{"formula": "gas-phase dissociative ionization e⁻ + Sn(tBu)(NMe2)2 → Sn(tBu)(NMe2) + NMe2⁺ + 2 e⁻", "xc": "B2GP-PLYP-D3(BJ)//ωB97X-D3(BJ)", "remark": "not checked against measurements; a ground state's spin is unsure; the ion is taken intact, though it has a lower isomer", "thermochemical threshold energy at 0 K [eV]": 9.98}
{"formula": "gas-phase dissociative ionization e⁻ + Hmmp → mmp⁺ (rearranged) + H + 2 e⁻", "case": "parent molecule: 1-methoxy-2-methyl-2-propanol, mmp: 1-methoxy-2-methyl-2-propoxyl radical", "xc": "r2SCAN-D4//ωB97X-D3(BJ)", "thermochemical threshold energy at 0 K [eV]": 9.82}
{"formula": "loss of Br⁻ from SiFClBrI on gas-phase electron attachment to leave neutral SiFClI", "xc": "B2GP-PLYP-D3(BJ)//ωB97X-D3(BJ)", "remark": "not checked against measurements", "thermochemical threshold energy at 0 K [eV]": 0.62}
{"formula": "gas-phase NH2⁺ formation via e⁻ + Ru(NH2)3 → Ru(NH2)2 + NH2⁺ + 2e⁻", "xc": "r2SCAN-D4//ωB97X-D3(BJ)", "remark": "not checked against measurements; a ground state's spin is unsure", "thermochemical threshold energy at 0 K [eV]": 14.38}